Calculated properties

r2SCAN+rVV10 predicts that a slab model of the orthorhombic Pca21 HfO₂ (111) surface (free-standing, 6 cation layers) (polar axis c, with 1 × (OH⁻ added on the positive face and H⁺ added on the negative face), doped with 1 Ti for Hf per 45 Å² cell, dopants in the outermost cation layer at the polarization's negative face) (remark: not checked against measurements) has an avg. effective CN of Ti of 5.3, an average length of the bonds formed by titanium of 1.976 angstrom, a mean Bader charge qB of titanium of 2.31 e and a change in bond vectors far from the dopant atoms (mean) of 0.00 angstrom.